Simulation summary

yttrium zirconium nitride (Y3ZrN4) [Cmmm], start: r²SCAN; G0W0 from r²SCAN (remark: a lower bound); G0W0 hole lifetime at 2 eV 32.9 fs; inelastic mean free path (IMFP) of 2 eV holes from G₀W₀ 12.0 nm
copper aluminum telluride (Cu3AlTe4) [Pmn21], start: r²SCAN; G0W0 from r²SCAN; G0W0 hole lifetime at 2 eV 1.9 fs; inelastic mean free path (IMFP) of 2 eV holes from G₀W₀ 0.2 nm; inelastic mean free path (IMFP) of 5 eV electrons from G₀W₀ 0.8 nm